Calculated properties

| crystal | space group | method | result |
|---|---|---|---|
| Tm2CoPbGe | C2/m | PBE | V/N 21.4 Å³ per atom |
| ordered AlSe0.75S0.25 | P3m1 | rev-vdW-DF2 | ΔEf -0.84 eV/atom |